We ran r2SCAN+rVV10 on monoclinic cesium rubidium tin sulfide CsRbSnS3 in C2/m and found that its formation enthalpy is -1.14 eV atom⁻¹. We ran DFT-r2SCAN on rhombohedral KIO3 in R3 and found that its formation enthalpy is -0.99 eV atom⁻¹. Experiment gives KIO3 (P1) a formation enthalpy of -508.2 kJ/mol, or -1.053 eV/atom (298 K). We ran DFT-r2SCAN on hexagonal intermetallic LaCu2Ga in P6_3/mmc and found that its formation enthalpy is -0.35 eV atom⁻¹. We ran r2SCAN+rVV10 on Rb2LiAlCl6 in Fm-3m and found that its formation enthalpy is -2.15 eV atom⁻¹. When tetragonal ZrCs2Br5Cl in I4mm is calculated with r2SCAN+rVV10, the formation enthalpy is -2.00 eV atom⁻¹. We ran DFT-r2SCAN on hexagonal intermetallic UCoAl4 in P-62m and found that its formation enthalpy is -0.35 eV atom⁻¹. When cubic intermetallic MgTaCoIr in F-43m is calculated with DFT-r2SCAN, the formation enthalpy is -0.45 eV atom⁻¹. We ran DFT-r2SCAN on SrAl3CmO7 in Cmm2 and found that its formation enthalpy is -3.38 eV atom⁻¹. When tetragonal rubidium potassium ytterbium phosphide RbKYb2P2 in P4mm is calculated with r2SCAN+rVV10, the formation enthalpy is -0.96 eV atom⁻¹. We ran DFT-r2SCAN on orthorhombic intermetallic La2Pt5Zn5 in Pmmm and found that its formation enthalpy is -0.82 eV atom⁻¹. We ran DFT-r2SCAN on tetragonal barium gold germanide BaAuGe3 in I4mm and found that its formation enthalpy is -0.47 eV atom⁻¹. We ran DFT-r2SCAN on monoclinic intermetallic La3Pd8Ga3 in C2/m and found that its formation enthalpy is -0.85 eV atom⁻¹. We ran DFT-r2SCAN on monoclinic intermetallic Ni5Pt4 in C2/m and found that its formation enthalpy is -0.09 eV atom⁻¹. We ran DFT-r2SCAN on Ba2AgZn2 in C2/m and found that its formation enthalpy is -0.21 eV atom⁻¹. We ran DFT-r2SCAN on PdCr2S4 in Fd-3m and found that its formation enthalpy is -0.80 eV atom⁻¹. When tetragonal cobalt zinc germanide Co2Zn2Ge in P4/mbm is calculated with DFT-r2SCAN, the formation enthalpy is 0.05 eV atom⁻¹. When monoclinic Rb2TeF7 in C2/c is calculated with DFT-r2SCAN, the formation enthalpy is -2.50 eV atom⁻¹. We ran r2SCAN+rVV10 on In6IrCl10 in P-1 and found that its formation enthalpy is -1.16 eV atom⁻¹. When orthorhombic intermetallic CaZn5Ga2 in Immm is calculated with DFT-r2SCAN, the formation enthalpy is -0.24 eV atom⁻¹. We ran DFT-r2SCAN on CaReO4 in Pbcn and found that its formation enthalpy is -2.36 eV atom⁻¹. When rhombohedral intermetallic PdAu2Zn2 in R-3m is calculated with DFT-r2SCAN, the formation enthalpy is -0.33 eV atom⁻¹. When CaLaPd2 in Pmc21 is calculated with DFT-r2SCAN, the formation enthalpy is -0.78 eV atom⁻¹. When monoclinic intermetallic Sr3In7Ga4 in C2/m is calculated with DFT-r2SCAN, the formation enthalpy is -0.41 eV atom⁻¹. We ran r2SCAN+rVV10 on orthorhombic Cs6H4S in Cmcm and found that its formation enthalpy is -0.54 eV atom⁻¹.